PBEsol run on Al3Ga4P3Sb4 [R3m, no. 160] finished: E_f = -0.2 eV atom⁻¹
vdW-DF3-opt1 run on SnZn3Se2Te2 [Amm2] finished: E_f = -0.4 eV atom⁻¹
PET-OMAD-S (machine-learned potential) run on K2SCl4I2 [I4/m, no. 87] finished: E_f = -0.9 eV atom⁻¹
HSE06 run on AlScNAs [R3m, no. 160] finished: E_f = -0.9 eV atom⁻¹
MACE-MPA-0 (machine-learned potential) run on Pt2Mn [Immm, no. 71] (remark: not the ground state) finished: E_f = -0.3 eV atom⁻¹
HSE06 run on SnS2 [Pa-3, no. 205] finished: E_f = -0.1 eV atom⁻¹ [measured: SnS2 (berndtite, P-3m1): formation enthalpy = -40 kcal/mol]
r2SCAN run on AlAgMg2Te4 [I-42m, no. 121] finished: E_f = -0.7 eV atom⁻¹
r2SCAN+D4 run on Ag2Sr2AsPO8 [Amm2, no. 38] finished: E_f = -2.1 eV atom⁻¹
vdW-DF3-opt1 run on In2SSe2 [Imm2, no. 44] (remark: doubtful: it includes the strain energy of another functional's geometry) finished: E_f = -0.5 eV atom⁻¹
LDA run on AlPdLi2 [F-43m, no. 216] finished: E_f = -0.5 eV atom⁻¹
r2SCAN-L run on Zn3Mg3Se5Te [P3m1, no. 156] finished: E_f = -1.0 eV atom⁻¹
BEEF-vdW run on ZnRu2Zr [P4/mmm, no. 123] finished: E_f = -0.3 eV atom⁻¹
r2SCAN run on CdBi4Sb4Se [R3m] finished: E_f = 0.0 eV atom⁻¹
SevenNet-l3i5 (machine-learned potential) run on CuLuO2 [P63/mmc, no. 194] finished: E_f = -2.5 eV atom⁻¹
vdW-DF-C09 run on PtIr2CuAl4 [P4mm] (remark: doubtful: it includes the strain energy of another functional's geometry) finished: E_f = -0.7 eV atom⁻¹
LDA run on Sn2MgS2Se [Immm, no. 71] finished: E_f = -0.8 eV atom⁻¹
SOGGA run on Zn4BeTe5 [I-4m2, no. 119] finished: E_f = -0.3 eV atom⁻¹
optB88-vdW run on Al3CoRu2 [P4/mmm, no. 123] finished: E_f = -0.6 eV atom⁻¹
rev-vdW-DF2 run on NbTi2Si2 [P4/mbm, no. 127] finished: E_f = -0.8 eV atom⁻¹
LAK run on In4AgNi [P4/mmm, no. 123] finished: E_f = -0.1 eV atom⁻¹
PBEsol run on LiNa2I3Br6 [C2/m, no. 12] finished: E_f = -1.0 eV atom⁻¹
PBEsol run on SnC7Si4 [P1, no. 1] finished: E_f = 0.6 eV atom⁻¹
N12 run on Sc4CS3 [I4/mmm, no. 139] finished: E_f = -1.5 eV atom⁻¹
vdW-DF-C09 run on Sc4La [I4/m] finished: E_f = 0.1 eV atom⁻¹